product adduct in the gas-phase ligand-exchange reaction of GaH$_2$(C$_2$H$_5$) with BH$_3$ to give GaH$_3$ and BH$_2$CH$_2$CH$_3$, spin singlet by ωB97M-V//ωB97X-D3(BJ) (remark: not checked against measurements) → enthalpy relative to the separated reactants at 298 K -142.4 kJ mol⁻¹
product complex of the gas-phase abstraction Co(acac)2 + NH2 → Co(CH3C(O)CHC(CH2)O)(acac) + NH3, quintet; acac: acetylacetonate by r2SCAN-D4//ωB97X-D3(BJ) (remark: not checked against measurements) → enthalpy relative to the separated reactants at 298 K -92.2 kJ mol⁻¹
precursor complex in the gas-phase ligand metathesis of SiH$_2$I$_2$ with Al(C$_2$H$_5$)$_3$ giving SiH$_2$ICH$_2$CH$_3$ and Al(C$_2$H$_5$)$_2$I, spin singlet by ωB97M-V//ωB97X-D3(BJ) (remark: not checked against measurements) → enthalpy relative to the separated reactants at 298 K -30.8 kJ mol⁻¹
precursor complex in the gas-phase ligand metathesis of SiHCl(CH$_3$)$_2$ with BH$_3$ giving SiH$_2$ClCH$_3$ and BH$_2$CH$_3$, spin singlet by ωB97M-V//ωB97X-D3(BJ) (remark: not checked against measurements) → enthalpy relative to the separated reactants at 298 K -60.2 kJ mol⁻¹
product complex of the gas-phase protolysis Sc(Me-amd)3 + HCl → Sc(Me-amd)2Cl + HMe-amd, singlet; HMe-amd: N,N'-dimethylacetamidine, Me-amd: N,N'-dimethylacetamidinate by PW6B95-D3(BJ)//ωB97X-D3(BJ) (remark: not checked against measurements) → enthalpy relative to the separated reactants at 298 K -149.3 kJ mol⁻¹
post-reaction complex of the ligand exchange WBr₅ + Al(CH₃)₃ → W(CH₃)Br₄ + Al(CH₃)₂Br in the gas phase, doublet by PW6B95-D3(BJ)//ωB97X-D3(BJ) (remark: not checked against measurements; strong spin-orbit coupling is left out) → enthalpy relative to the separated reactants at 298 K -149.6 kJ mol⁻¹
Ti(NH$_2$)$_2$I$_2$···NH$_3$ precursor complex on the gas-phase protolysis pathway to Ti(NH$_2$)$_3$I + HI, spin singlet by r2SCAN-D4//ωB97X-D3(BJ) (remark: not checked against measurements) → enthalpy relative to the separated reactants at 298 K -59.4 kJ mol⁻¹
the product complex of the gas-phase ligand exchange WO2Cl2 + In(CH3)3 → WO2(CH3)Cl + In(CH3)2Cl, singlet by PBE0-D3(BJ)//ωB97X-D3(BJ) (remark: not checked against measurements) → enthalpy relative to the separated reactants at 298 K -121.8 kJ mol⁻¹